Formula, System, Method, Remark, Result
the reaction SiF2* → SiF* + F* on Ir(111), -, harmonic transition-state theory on RPBE//rev-vdW-DF2, -, "log10 of the forward rate coefficient in s⁻¹ at 200 °C -2.0; log10 of the forward rate coefficient in s⁻¹ at 300 °C 0.5; log10 of the forward rate coefficient in s⁻¹ at 400 °C 2.3; log10 kb (s⁻¹ per site, unit coverages) at 300 °C 11.4; log10 of the fraction of gas-phase collisions with the surface that lead to reaction at 300 °C 0.0"
the reaction CHCHCC* → C2H2* + C2* on Si-terminated CoSi2(111), -, harmonic transition-state theory on RPBE//rev-vdW-DF2, -, "log10 of the forward rate coefficient in s⁻¹ at 200 °C 1.9; log10 of the forward rate coefficient in s⁻¹ at 300 °C 3.8; log10 of the forward rate coefficient in s⁻¹ at 400 °C 5.2; log10 kb (s⁻¹ per site, unit coverages) at 300 °C 5.0"
SiH3F(ads) → SiH3(ads) + F(ads) on Si-terminated PtSi(011) (axes b < a < c), -, harmonic transition-state theory on optB88-vdW//rev-vdW-DF2, the same calculation in rev-vdW-DF2 missed its lab check on barriers, "log10 of the forward rate coefficient in s⁻¹ at 200 °C 5.1; log10 of the forward rate coefficient in s⁻¹ at 300 °C 6.2; log10 of the forward rate coefficient in s⁻¹ at 400 °C 7.0; log10 kb (s⁻¹ per site, unit coverages) at 300 °C -4.3; log10 of the fraction of gas-phase collisions with the surface that lead to reaction at 300 °C -6.0"
the reaction MoH2(cyclo[CCHCHCHCH])(Cp)* → MoH2(Cp)* + cyclo[CCHCHCHCH]* on Mo(321), -, harmonic transition-state theory on optB88-vdW//rev-vdW-DF2, the same calculation in rev-vdW-DF2 missed its lab check on barriers, "log10 of the forward rate coefficient in s⁻¹ at 200 °C 8.5; log10 of the forward rate coefficient in s⁻¹ at 300 °C 9.3; log10 of the forward rate coefficient in s⁻¹ at 400 °C 9.9; log10 kb (s⁻¹ per site, unit coverages) at 300 °C 4.7"
N loss from adsorbed MoNI to give MoI* and N* on β-Mo2N(001) with Mo/N termination, -, harmonic transition-state theory on optB88-vdW//rev-vdW-DF2, "the same calculation in rev-vdW-DF2 missed its lab check on barriers; the barrier may be far too high, as the path may not begin at the reactant's lowest pose", "log10 of the forward rate coefficient in s⁻¹ at 200 °C 0.1; log10 of the forward rate coefficient in s⁻¹ at 300 °C 2.4; log10 of the forward rate coefficient in s⁻¹ at 400 °C 3.9; log10 kb (s⁻¹ per site, unit coverages) at 300 °C 6.5"
surface reaction CoCl2* + B* ⟶ CoCl* + BCl* on the Co(0001) slab, -, harmonic transition-state theory on RPBE//rev-vdW-DF2, "the saddle is only one stage's, and another may be higher; a lower path, on which other bonds change too, may exist; DFT didn't follow the whole path", "common logarithm of the rate constant of the forward reaction in s⁻¹ per site, at 200 °C and unit coverages 8.3; common logarithm of the rate constant of the forward reaction in s⁻¹ per site, at 300 °C and unit coverages 9.0; common logarithm of the rate constant of the forward reaction in s⁻¹ per site, at 400 °C and unit coverages 9.5; log10 kb (s⁻¹ per site, unit coverages) at 300 °C 1.4"
the reaction Al(CH3)3Cl* → Al(CH3)3* + Cl* on Al-terminated RuAl(100), -, harmonic transition-state theory on optB88-vdW//rev-vdW-DF2, the same calculation in rev-vdW-DF2 missed its lab check on barriers; an adsorbate has partly split, log10 of the forward rate coefficient in s⁻¹ at 200 °C 12.4; log10 of the forward rate coefficient in s⁻¹ at 300 °C 12.4; log10 of the forward rate coefficient in s⁻¹ at 400 °C 12.4
bond scission of adsorbed CH3NHC that gives CH3NC* and H* on copper (111), -, harmonic transition-state theory on rev-vdW-DF2, this method missed its lab check on barriers, "log10 of the forward rate coefficient in s⁻¹ at 200 °C -0.3; log10 of the forward rate coefficient in s⁻¹ at 300 °C 2.1; log10 of the forward rate coefficient in s⁻¹ at 400 °C 3.7; log10 kb (s⁻¹ per site, unit coverages) at 300 °C -0.3"
metal–ligand bond cleavage on Rh(111) (Rh(cyclo[C(CHCH3)CHCHCHCH])(chd)* → Rh(chd)* + cyclo[C(CHCH3)CHCHCHCH]*), "chd: 1,3-cyclohexadiene", harmonic transition-state theory on RPBE//rev-vdW-DF2, "the barrier may be far too high, as the path may not begin at the reactant's lowest pose; the saddle is mainly another motion than the bond's breaking", "log10 of the forward rate coefficient in s⁻¹ at 200 °C 5.0; log10 of the forward rate coefficient in s⁻¹ at 300 °C 6.4; log10 of the forward rate coefficient in s⁻¹ at 400 °C 7.4; log10 kb (s⁻¹ per site, unit coverages) at 300 °C -3.9"
elementary step CH3NCH* + * → CH3N* + CH* on Si-terminated TiSi2(111) in the C54 phase, -, harmonic transition-state theory on r2SCAN+rVV10//rev-vdW-DF2, the same calculation in rev-vdW-DF2 missed its lab check on barriers; the surface itself rearranges, "log10 of the forward rate coefficient in s⁻¹ at 200 °C 4.6; log10 of the forward rate coefficient in s⁻¹ at 300 °C 6.2; log10 of the forward rate coefficient in s⁻¹ at 400 °C 7.4; log10 kb (s⁻¹ per site, unit coverages) at 300 °C 1.6"
the reaction SiCl2OH* → SiClOH* + Cl* on Si-terminated tetragonal WSi2(112), -, harmonic transition-state theory on RPBE//rev-vdW-DF2, the saddle is mainly another motion than the bond's breaking, "log10 of the forward rate coefficient in s⁻¹ at 200 °C 9.7; log10 of the forward rate coefficient in s⁻¹ at 300 °C 10.2; log10 of the forward rate coefficient in s⁻¹ at 400 °C 10.6; log10 kb (s⁻¹ per site, unit coverages) at 300 °C 5.7"
reaction Ru(tmm)(CO)3* → Ru(tmm)(CO)2* + CO* on Ru(0001) precovered with 5.0 O per nm², "1.59 nm² cell, tmm: trimethylenemethane", harmonic transition-state theory on r2SCAN+rVV10//rev-vdW-DF2, "the same calculation in rev-vdW-DF2 missed its lab check on clean surfaces' barriers; may be too fast, as any rise to the separated fragments isn't counted", "log10 of the forward rate coefficient in s⁻¹ at 200 °C 11.5; log10 of the forward rate coefficient in s⁻¹ at 300 °C 11.7; log10 of the forward rate coefficient in s⁻¹ at 400 °C 11.9; log10(sr) at 300 °C, with sr the reactive sticking coefficient without blocking by the layer 0.0"
surface reaction AlH3Cl* → AlH3* + Cl* on the Al-terminated γ-TiAl(110) surface, -, harmonic transition-state theory on optB88-vdW//rev-vdW-DF2, the same calculation in rev-vdW-DF2 missed its lab check on barriers; a bond is so stretched that an adsorbate may be little more than its pieces; the saddle has no imaginary mode on a rigid slab, log10 of the forward rate coefficient in s⁻¹ at 200 °C 4.2; log10 of the forward rate coefficient in s⁻¹ at 300 °C 5.7; log10 of the forward rate coefficient in s⁻¹ at 400 °C 6.7
the reaction BCl* + H* → HCl* + B* on W(110), -, harmonic transition-state theory on rev-vdW-DF2, "this method missed its lab check on barriers; the path may rise further; only an estimate, as no saddle converged", "common logarithm of the rate constant of the forward reaction in s⁻¹ per site, at 200 °C and unit coverages -5.7; common logarithm of the rate constant of the forward reaction in s⁻¹ per site, at 300 °C and unit coverages -2.1; common logarithm of the rate constant of the forward reaction in s⁻¹ per site, at 400 °C and unit coverages 0.4"
"CHOH(ads) → CH(ads) + OH(ads) on NiSi(010) (Ni–Si termination, axis order b < a < c)", -, harmonic transition-state theory on r2SCAN+rVV10//rev-vdW-DF2, the same calculation in rev-vdW-DF2 missed its lab check on barriers, "log10 of the forward rate coefficient in s⁻¹ at 200 °C 10.5; log10 of the forward rate coefficient in s⁻¹ at 300 °C 11.0; log10 of the forward rate coefficient in s⁻¹ at 400 °C 11.3; log10 kb (s⁻¹ per site, unit coverages) at 300 °C -3.8"
the reaction CHCHCHCHC* → CHCHCHC* + CH* on N/Ti-terminated TiN(100), -, harmonic transition-state theory on RPBE//rev-vdW-DF2, -, "log10 of the forward rate coefficient in s⁻¹ at 200 °C -1.2; log10 of the forward rate coefficient in s⁻¹ at 300 °C 1.2; log10 of the forward rate coefficient in s⁻¹ at 400 °C 2.9; log10 kb (s⁻¹ per site, unit coverages) at 300 °C 9.6"